Computed values

formula	system	theory	remark	result
a vacancy of O at the head-to-tail 90° domain wall on (011) in polar orthorhombic (Pca21) HfO2	a twin that exchanges b and c, by the operation (a,c,b), charge 0, defect at (0.25, 0.75, 0.25) of the non-polar parent's cell, O site 3-fold in one domain and 4-fold in the other, one defect per 74 Å² of wall, wall moving with oxygen staying in its cation tetrahedron	r2SCAN on r2SCAN+rVV10 geometries	not checked against measurements; the wall slides freely from some places	maximum cumulative energy rise as the domain wall passes the defect, easier direction 0.304 eV; maximum cumulative energy rise as the domain wall passes the defect, harder direction 0.583 eV
Mn in place of Ti paired with a vacancy of O at the head-to-tail 90° domain wall on (101) in tetragonal PbTiO3	q = 0, (0.5, 0.5, 0.5) + (0.5, 0.5, 1) in non-polar parent-cell units, 89 Å² of wall per defect	r2SCAN on r2SCAN+rVV10 geometries	not checked against measurements; a lower bound	maximum cumulative energy rise as the domain wall passes the defect, easier direction 0.119 eV; maximum cumulative energy rise as the domain wall passes the defect, harder direction 0.870 eV; DW migration barrier, defect-free, same wall area 0.047 eV